Calculated properties

monoclinic Li₄MnRhO₆ [C2] was studied in r2SCAN+U, where its energy separation to the next valence band of the same spin equals 0.18 eV.
ScPdZn [Cmcm] was studied in DFT-r2SCAN, where its bulk modulus B0 equals 114 GPa.
Within DFT-r2SCAN, monoclinic Li₃RhNp₂Se₆ [C2/m] is found to have a mh* (17° from a*) of 1.4 m_e, a hole effective mass along [010] of 1.8 m_e and a m* of holes at 17° from the c-axis of 5.7 m_e.
Eu3U2O10 [C2/m] was studied in DFT-HSE06, where its calculated minimum vertical gap between the valence and conduction bands equals 1.66 eV.